Calculated properties

r²SCAN predicts that Ni2Zn3Si [Fd-3m] (r2SCAN structure) has a resistivity–mean free path product, constant-λ approximation of 12.8 ×10⁻¹⁶ Ω m².